DFT results

tetragonal Ti₂CrAl₅ in P4/mmm by DFT-PBEsol => magnetization M 0.00 μB per atom
tetragonal Ti₃VMn₂C in P4/mmm by DFT (r2SCAN) (remark: the magnetic order is undecided) => magnetization M 0.10 μB per atom
HgAlSiSb3 in P4/nmm by r²SCAN+rVV10 => magnetization M 0.00 μB per atom
Bi2SO5 in Cc by r²SCAN+rVV10 => magnetization M 0.00 μB per atom
triclinic BaNi₂Cl₆ in P1̄ by r²SCAN+U (remark: the magnetic order is undecided) => magnetization M 0.00 μB per atom
orthorhombic Ba₃Cu₂O₅ in Pmmn by DFT (r2SCAN) => magnetization M 0.00 μB per atom
rhombohedral VTeF in R3̄m by r²SCAN+rVV10 => magnetization M 0.00 μB per atom
ZrV2O6 in Pbca by r²SCAN+U => magnetization M 0.00 μB per atom
rhombohedral BaSnRuO₅ in R3m by DFT (r2SCAN) => magnetization M 0.00 μB per atom
CrNb2S4 in P-3m1 by r²SCAN+rVV10 => magnetization M 0.00 μB per atom
Fe4N in P312 by DFT-PBEsol => magnetization M 1.52 μB per atom; vs experimental value: Fe4N (cubic, Pm-3m): saturation moment per atom = 1.78 μB (low temperature)
YInTiO5 in P4/mmm by DFT (r2SCAN) => magnetization M 0.00 μB per atom
monoclinic NiSiO₄ in C2/m by r²SCAN+U => magnetization M 0.00 μB per atom
monoclinic AgSbS₂ (silver antimony disulfide) in P2₁/c by DFT (r2SCAN) => magnetization M 0.00 μB per atom
orthorhombic Fe₂Co₂B in Pmma by DFT (r2SCAN) => magnetization M 1.72 μB per atom
monoclinic Sc₂SnO₅ in C2/c by r²SCAN+rVV10 => magnetization M 0.00 μB per atom
tetragonal Co₃O₂F₄ in P4₂/mnm by DFT (r2SCAN) => magnetization M 0.00 μB per atom
monoclinic Mn₂(CN₂)S₂ in C2/m by r²SCAN+rVV10 => magnetization M 0.00 μB per atom
orthorhombic TaRh₂ in Pnma by DFT (r2SCAN) => magnetization M 0.00 μB per atom
hexagonal MgRu₅ in P6₃/mcm by DFT (r2SCAN) (remark: the magnetic order is undecided) => magnetization M 0.00 μB per atom
tetragonal Mn₄Fe₅ in P4/nmm by DFT (r2SCAN) (remark: the magnetic order is undecided) => magnetization M 0.00 μB per atom
orthorhombic SmCoSi₂ in Cmcm by DFT (r2SCAN) (remark: 4f moments left out) => magnetization M 0.00 μB per atom
monoclinic Cr₂GeTe₃ in P2₁/m by r²SCAN+rVV10 (remark: the magnetic order is undecided) => magnetization M 1.06 μB per atom
rhombohedral Y₆O₆Te₂ClF in R3m by r²SCAN+rVV10 => magnetization M 0.00 μB per atom
orthorhombic FePd₂ in Pnma by DFT (r2SCAN) => magnetization M 1.35 μB per atom
Ba2CuO2(BO3) in I-42m by DFT (r2SCAN) => magnetization M 0.11 μB per atom
NaPdZn in Cmcm by DFT (r2SCAN) => magnetization M 0.00 μB per atom
trigonal SrScCoRuAg in P3m1 by DFT (r2SCAN) (remark: the magnetic order is undecided) => magnetization M 0.25 μB per atom
monoclinic Zr₄W₄Re₅ in C2/m by DFT (r2SCAN) => magnetization M 0.00 μB per atom
InCrBr7 in P-1 by r²SCAN+U+rVV10 => magnetization M 0.00 μB per atom
trigonal AlSnN in P3m1 by r²SCAN+rVV10 => magnetization M 0.00 μB per atom
V9Cr3Ni4 in P-42m by DFT-PBEsol => magnetization M 0.12 μB per atom